DFT results

## orthorhombic ZnYCsSe₃ [#63]
r²SCAN results
m_e*: 0.60 mₑ

## rhombohedral SnSr₃S₄ [#160]
r²SCAN results
m_e*: 0.46 mₑ

## monoclinic AlCuSi₂As₄ [#7]
r²SCAN results
m_e*: 0.32 mₑ

## 2H-molybdenum(IV) selenide [#194]
r²SCAN results
m_e*: 0.74 mₑ
measured: MoSe2 (P63/mmc): electron mass = 0.8 m_e (monolayer)

## monoclinic Ga₅Te₆Cl₃ [#6]
r2SCAN+rVV10 results
m_e*: 0.44 mₑ

## dolomite-type MgCdC₂O₆ [#148]
r²SCAN results
m_e*: 0.92 mₑ

## rhombohedral Ca₃Sb₂I₆ [#166]
r²SCAN results
m_e*: 0.17 mₑ

## orthorhombic Ga₂InN₃ [#36]
r²SCAN results
m_e*: 0.14 mₑ